Formula  Space group  Functional  Formation energy [eV per atom]
RbLiZrF6  P312  DFT-PBEsol  -3.4